DFT results

formula, symmetry, system, theory, remark, surface energy [J/m²]
FePdSi2 (001) surface, "P21, monoclinic", 4.7 Å film, optB86b-vdW, doubtful: it includes the strain energy of another functional's geometry, 1.5
GaAl2PAs2 (010) surface, "Imm2, orthorhombic", 18.0 Å film, LAK, doubtful: it includes the strain energy of another functional's geometry, 0.9
rock-salt TiN, Fm-3m, "(001) surface, 8.5 Å film", SevenNet-l3i5 (machine-learned potential), -, 1.6
TiW (010) surface, "Cmmm, orthorhombic", 6.8 Å film, MACE-MPA-0 (machine-learned potential), -, 2.3